Computed values

With r2SCAN, we obtain for Ca2Zn7 [R-3m] a shear modulus μ of 43 GPa and a Young's modulus of 106 GPa.